Calculations on Zr4AlGe [I422] with isotropic Eliashberg theory in PBEsol yield an isotropic Migdal–Eliashberg critical temperature of 0.2 K.

With isotropic Eliashberg theory in r²SCAN, we obtain for Sc$_{6}$As$_{5}$S [C2/m, monoclinic] an isotropic Migdal–Eliashberg critical temperature of 0.0 K.

Calculations on Hf$_{2}$TiN$_{2}$ [C2/m, monoclinic] with isotropic Eliashberg theory in r²SCAN yield an isotropic Migdal–Eliashberg critical temperature of 0.8 K.

Calculations on Sc5Tc2C7 [Cmmm] with isotropic Eliashberg theory in r²SCAN yield an isotropic Migdal–Eliashberg critical temperature of 0.0 K.

With isotropic Eliashberg theory in PBEsol, we obtain for Li$_{5}$Ag [C2/m, monoclinic] an isotropic Migdal–Eliashberg critical temperature of 0.2 K.

Calculations on Zr2GaN [P63/mmc] with isotropic Eliashberg theory in r²SCAN yield an isotropic Migdal–Eliashberg critical temperature of 0.8 K.

Calculations on La$_{3}$Ni$_{2}$In$_{7}$ [Cmmm, orthorhombic] with isotropic Eliashberg theory in r²SCAN yield an isotropic Migdal–Eliashberg critical temperature of 1.3 K.

Calculations on ZrNbB$_{4}$ [P6/mmm, hexagonal] with isotropic Eliashberg theory in PBEsol yield an isotropic Migdal–Eliashberg critical temperature of 0.1 K.

Calculations on LaMg$_{4}$Pd [Pmma, orthorhombic] with isotropic Eliashberg theory in r²SCAN yield an isotropic Migdal–Eliashberg critical temperature of 0.6 K.

Calculations on BaPdIn$_{6}$ [P4/mmm, tetragonal] with isotropic Eliashberg theory in r²SCAN yield an isotropic Migdal–Eliashberg critical temperature of 0.0 K.

Calculations on TbPt₂Sn [P6₃/mmc] with isotropic Eliashberg theory in r²SCAN yield an isotropic Migdal–Eliashberg critical temperature of 0.0 K.

With isotropic Eliashberg theory in PBEsol, we obtain for 1T-ZrTe2 [P-3m1] an isotropic Migdal–Eliashberg critical temperature of 0.2 K.

Calculations on Zr$_{9}$TiIn$_{2}$ [P4/mmm, tetragonal] with isotropic Eliashberg theory in PBEsol yield an isotropic Migdal–Eliashberg critical temperature of 4.1 K.

Calculations on V$_{5}$C$_{2}$ [C2/c, monoclinic] with isotropic Eliashberg theory in r²SCAN yield an isotropic Migdal–Eliashberg critical temperature of 0.0 K.

With isotropic Eliashberg theory in r²SCAN, we obtain for DyRuB$_{2}$ [Pnma, orthorhombic] an isotropic Migdal–Eliashberg critical temperature of 19.9 K.

Calculations on cubic BaNbO$_{3}$ with isotropic Eliashberg theory in r²SCAN yield an isotropic Migdal–Eliashberg critical temperature of 0.0 K.

Calculations on Zr$_{5}$O$_{2}$ [C2/c, monoclinic] with isotropic Eliashberg theory in r²SCAN yield an isotropic Migdal–Eliashberg critical temperature of 0.0 K.

Calculations on B1 ScSe (spin-orbit: if heavy) with isotropic Eliashberg theory in r²SCAN yield an isotropic Migdal–Eliashberg critical temperature of 10.1 K.

With isotropic Eliashberg theory in r²SCAN, we obtain for Zr2Ge [I4/mcm] an isotropic Migdal–Eliashberg critical temperature of 0.0 K.

With isotropic Eliashberg theory in r²SCAN, we obtain for MoP2 [Cmc21] an isotropic Migdal–Eliashberg critical temperature of 0.0 K.

With isotropic Eliashberg theory in r²SCAN, we obtain for Y$_{2}$Nb$_{2}$C$_{3}$ [C2/m, monoclinic] an isotropic Migdal–Eliashberg critical temperature of 0.4 K.

With isotropic Eliashberg theory in r²SCAN, we obtain for Ca$_{3}$MgAl$_{8}$ [R3m, rhombohedral] an isotropic Migdal–Eliashberg critical temperature of 0.7 K.

Calculations on Sc$_{2}$MgZn$_{3}$ [P$\bar{3}$m1, trigonal] with isotropic Eliashberg theory in r²SCAN yield an isotropic Migdal–Eliashberg critical temperature of 0.0 K.

With isotropic Eliashberg theory in r²SCAN, we obtain for Ho$_{3}$IrB$_{7}$ [Cmcm, orthorhombic] an isotropic Migdal–Eliashberg critical temperature of 0.0 K.